Computed values

K4TlPu3O12 (I4/m) | r²SCAN+U | net magnetic moment: 0.2 μB/atom
KCu7CdO2(SeO3)2Cl9 (P63/mmc) | r²SCAN+U | net magnetic moment: 0.0 μB/atom
KSnVTe4 (Pm) | r²SCAN+rVV10 | net magnetic moment: 0.0 μB/atom
FeNi5Pd6 (P2/m) | r2SCAN | net magnetic moment: 0.8 μB/atom
CrMnIr6 (P-6m2) | r2SCAN | net magnetic moment: 0.1 μB/atom
Ni6Ga2N (P4/mmm) | r2SCAN | net magnetic moment: 0.0 μB/atom
K5PtO2Te (P4/mmm) | r²SCAN+rVV10 | net magnetic moment: 0.0 μB/atom
PuO(CO3) (P63/mmc) | r²SCAN+U | net magnetic moment: 0.0 μB/atom
Ca3RuN3 (P63/m) | r2SCAN | net magnetic moment: 0.0 μB/atom
Ti2Te3 (R-3c) | r²SCAN+rVV10 | net magnetic moment: 0.4 μB/atom
MgFeCr4O8 (Cm) | r²SCAN+U | net magnetic moment: 0.1 μB/atom
YSc5Ga3 (P63/mcm) | r2SCAN | net magnetic moment: 0.3 μB/atom
SrMg2NiF8 (Cmmm) | r²SCAN+U | net magnetic moment: 0.0 μB/atom
TiCo6Al (P4/mmm) | r2SCAN | net magnetic moment: 0.9 μB/atom
Na3Sc3NpSe8 (R-3m) | r²SCAN+rVV10 | net magnetic moment: 0.0 μB/atom
Rb2Bi2NpS6 (C2/m) | r²SCAN+rVV10 | net magnetic moment: 0.0 μB/atom
TaCoNi4 (P6/mmm) | r2SCAN | net magnetic moment: 0.2 μB/atom
K3TiS3 (C2/m) | r²SCAN+rVV10 | net magnetic moment: 0.0 μB/atom
C8H2Mn2O6 (R-3) | r²SCAN+rVV10 | net magnetic moment: 0.0 μB/atom
LiEuAs2O7 (P1) | r2SCAN | net magnetic moment: 0.5 μB/atom
WNi4Ru (F-43m) | r2SCAN | net magnetic moment: 0.3 μB/atom
FeTiF6 (Immm) | r²SCAN+U | net magnetic moment: 0.0 μB/atom
Li2UF5 (Pmmn) | r²SCAN+U | net magnetic moment: 0.0 μB/atom
BaCa2LaCo (P4/mmm) | r2SCAN | net magnetic moment: 0.1 μB/atom
Ca2CoSbO6 (P21/m) | r²SCAN+U | net magnetic moment: 0.0 μB/atom
europium carbodiimide (Pnma) | r2SCAN | net magnetic moment: 1.8 μB/atom
TaVIr2 (P4/mmm) | r2SCAN | net magnetic moment: 0.0 μB/atom
Ca2MnRh3As4 (P-4m2) | r2SCAN | net magnetic moment: 0.0 μB/atom
Ba4CoI2O12 (R-3m) | r2SCAN | net magnetic moment: 0.0 μB/atom
Cu3O2(PO4) (Cmc21) | r2SCAN | net magnetic moment: 0.0 μB/atom
La5Co2Te (I4/mcm) | r2SCAN | net magnetic moment: 0.0 μB/atom
K3Na3ScCl8 (R-3m) | r²SCAN+rVV10 | net magnetic moment: 0.0 μB/atom